Calculated properties

PBEsol ΔSCF on r²SCAN+rVV10 geometries predicts that a surface Al atom (bonded to 3 O, and to Cl of the adsorbate; 0.2 Å below the adsorbate-free surface's top heavy atom) beside intact adsorbed AlMe2Cl on bare, unpassivated amorphous Al<sub>2</sub>O<sub>3</sub> (θ = 0.90 nm⁻²) (remark: its lab check passed, but had no case like this; one small patch, and a learned potential made the glass; at best metastable, as a reacted form is lower) has a XPS chemical shift of Al 2p3/2 from the substrate component of 0.05 eV.